NbSeS₂ in P-1 by r²SCAN+rVV10 => K0 46 GPa